Computed values

- the Σ11 (113)[1-10] symmetric tilt grain boundary in L12 Al3Sc: PBEsol (remark: not checked against measurements) work of separation per unit area 2.74 J m-2
- Σ51 (117)[1-10] symmetric tilt coincidence site lattice boundary in fcc Ag: r2SCAN (remark: not checked against measurements; the cut leaves faces that lie above the crystal's plain ones) work of separation per unit area 1.80 J m-2
- symmetric Σ33 [11-2] (714) tilt GB of fcc-Ir: RPBE (remark: not checked against measurements) work of separation per unit area 3.71 J m-2
- fcc Al Σ9 (11 11 -1)/(-1-11) [1-10] asymmetric tilt GB: r2SCAN (remark: not checked against measurements) work of separation per unit area 1.44 J m-2